{"formula": "Mn5UP3", "sg": "Pnma", "xc": "r2SCAN meta-GGA", "remark": "metallic, and in good metals electrons carry most of the heat", "bulk over shear modulus": 1.24, "longitudinal sound speed [km/s]": 5.13, "transverse sound speed [km/s]": 3.20, "mean sound speed [km/s]": 3.53, "Debye temperature [K]": 435, "minimum lattice thermal conductivity [W/(m K)]": 1.1}
{"formula": "Ag4MnGe2S7", "sg": "Cc", "xc": "r2SCAN meta-GGA", "formation energy [eV per atom]": -0.42}
{"formula": "Cd2TlNaCl6", "sg": "C2/c", "xc": "r²SCAN+rVV10", "volume [Å³ per atom]": 28.6}
{"formula": "C13H10BrNO", "sg": "P-1", "xc": "r²SCAN+rVV10 shifted to the HSE06 gap", "onset of direct absorption at 1 per μm [eV]": 4.01, "calculated onset above band gap [eV]": 0.02, "onset of direct absorption at 10 per μm [eV]": 4.08, "direct absorption at 589 nm [per μm]": 0.00, "efficiency of an ideal solar cell 0.5 μm thick by direct absorption [%]": 0.0}